1. amorphous Si3N4 with 4.3 NH2 and 4.3 NH per nm², carrying the product of RuO4 → RuO4* (with new covalent bonds), reaction RuO2(μ-O)2* + H2 → (RuO2(μ-O)2·H2)* (with its H-H bond parted), 1.16 nm² cell, gas at 10 Pa: transition-state theory on rev-vdW-DF2//r2SCAN+rVV10 (remark: not checked against measurements; a spin crossing wasn't calculated; its edge-sharing tetrahedra may be unusually reactive; one patch of a glass that a learned potential made; the precursor's own reaction is doubtful; the slab has a lower form) Arrhenius activation energy of the surface reaction starting from the adsorbed state at 250 °C 0.50 eV, lg(k/s⁻¹) for the reaction starting from the adsorbed state, 250 °C 5.5, base-10 logarithm of the reverse rate coefficient in s⁻¹ at 250 °C -8.4, log10 of the reaction probability per impingement at T = 250 °C -7.5
2. amorphous SiO2 with 4.1 OH per nm², reaction Mo(CO)6 → Mo(CO)5* + CO at a full inhibitor layer of (dimethylamino)trimethylsilane (bound by SiMe3(NMe2) + H* → SiC3H9* + C2H7N; 2.8 per nm²), 1.45 nm² cell, gas at 10 Pa: transition-state theory on ωB97M-V//r2SCAN+rVV10 (remark: not checked against measurements; one patch of a glass that a learned potential made; the slab has a lower form; with estimated vibrations) Arrhenius activation energy of the surface reaction starting from the adsorbed state at 250 °C 1.91 eV, lg(k/s⁻¹) for the reaction starting from the adsorbed state, 250 °C -6.3, base-10 logarithm of the reverse rate coefficient in s⁻¹ at 250 °C 5.6, log10 of the reaction probability per impingement at T = 250 °C -18.1